First-principles data

Task: estimate the a learned potential, quasi-harmonic to first order, on a structure that the potential relaxed and DFT didn't result for LaPdGe (Imm2).
Answer: α_L (directional avg., 300 K, ML potential) 10.0 10⁻⁶/K, average coefficient of linear thermal expansion between 300 and 1000 K from a machine-learned interatomic potential 10.3 10⁻⁶/K, MLIP-predicted mode-averaged Gruneisen parameter at room temperature 1.39, MLIP-predicted isochoric thermal pressure coefficient at room temperature 2.60 MPa/K, axial thermal expansivity along a at room temperature using a machine-learned force field 15.0 10⁻⁶/K and α_b (300 K, MLIP) 9.7 10⁻⁶/K

Task: estimate the a learned potential, quasi-harmonic to first order, on a structure that the potential relaxed and DFT didn't result for La₄As₃ (I-43d).
Answer: α_L (directional avg., 300 K, ML potential) 11.5 10⁻⁶/K, average coefficient of linear thermal expansion between 300 and 1000 K from a machine-learned interatomic potential 11.8 10⁻⁶/K, MLIP-predicted mode-averaged Gruneisen parameter at room temperature 1.64, MLIP-predicted isochoric thermal pressure coefficient at room temperature 2.42 MPa/K, axial thermal expansivity along a at room temperature using a machine-learned force field 11.5 10⁻⁶/K and α_b (300 K, MLIP) 11.5 10⁻⁶/K

Task: estimate the a learned potential, quasi-harmonic to first order, on a structure that the potential relaxed and DFT didn't result for LiZr2S4 (Fd-3m).
Answer: α_L (directional avg., 300 K, ML potential) 7.7 10⁻⁶/K, average coefficient of linear thermal expansion between 300 and 1000 K from a machine-learned interatomic potential 8.9 10⁻⁶/K, MLIP-predicted mode-averaged Gruneisen parameter at room temperature 0.84, MLIP-predicted isochoric thermal pressure coefficient at room temperature 1.48 MPa/K, axial thermal expansivity along a at room temperature using a machine-learned force field 7.7 10⁻⁶/K and α_b (300 K, MLIP) 7.7 10⁻⁶/K

Q: What does a learned potential, quasi-harmonic to first order, on a structure that the potential relaxed and DFT didn't give for lithium orthotitanate (Li₄TiO₄) (Cmcm)?
A: The α_L (directional avg., 300 K, ML potential) is 15.1 10⁻⁶/K, the MLIP-predicted mode-averaged Gruneisen parameter at room temperature is 1.23, the MLIP-predicted isochoric thermal pressure coefficient at room temperature is 3.66 MPa/K, the axial thermal expansivity along a at room temperature using a machine-learned force field is 10.7 10⁻⁶/K, the α_b (300 K, MLIP) is 26.5 10⁻⁶/K and the axial thermal expansivity (1/c)(dc/dT) at room temperature from an ML potential is 8.2 10⁻⁶/K.